Simulation summary

[r²SCAN] Y2SiSe (C2/c): N(E_F) = 0.14 per eV per atom